Computed values

ordered GeAs0.75P0.25 [I4mm] by GGA-PBEsol -> E_f 0.02 eV atom⁻¹
cubic inverse perovskite Sr3GeO by GGA-PBEsol -> E_f -1.47 eV atom⁻¹